First-principles data

| formula | case | theory | nearest-neighbor Ca-O distance (charge state +1) [Å] | off-centre displacement of the Ca atom at charge +1 [Å] |
|---|---|---|---|---|
| ferroelectric NbLiO3 | Ca replacing Li (Ca_Li) | r²SCAN | 2.19 | 0.28 |